Calculated properties

* Si–H bond-breaking reaction of silicon with HF in aqueous media (cluster model: SiH(SiH$_{3}$)(OH)–H), 3 further explicit waters, etchant at 1 mol/L, associative path: LC-ωPBE-D3(BJ)/SMD//B3LYP-D4 (remark: this method missed its lab check; the change with temperature is unreliable) log₁₀(k$_{TST}$/s⁻¹) per bond (80 °C, [etchant] = 1 M) 1.7
* Ge-O scission by H$_{3}$PO$_{4}$ (aqueous, Ge cluster model Ge(GeH$_{3}$)$_{3}$-OH), 3 further explicit waters, etchant at 1 mol/L, associative path: r2SCAN-D4/SMD//B3LYP-D4 (remark: this method missed its lab check; the change with temperature is unreliable; rough, as its top isn't a saddle) log₁₀(k$_{TST}$/s⁻¹) per bond (80 °C, [etchant] = 1 M) 3.6